- MnRhBi2Sb [#65], (0 1 0)-oriented surface: r2SCAN+rVV10 work function 4.3 eV
- Co5SiB2 [I4/mcm], (001) surface: r2SCAN work function 4.8 eV